DFT results

At the DFT-LDA level, alpha-quartz SiO2 (P3221) shows a relative total energy (C2/c phase taken as zero) of -15.17 meV per atom.